Compound  Symmetry  Case  Method  Ionization energy [eV]
Ba2CrNbO6  P63/mmc  (10-10) surface, ending in half a plane of O over Ba3Nb2O2, from the bulk band edges  r2SCAN+U  5.22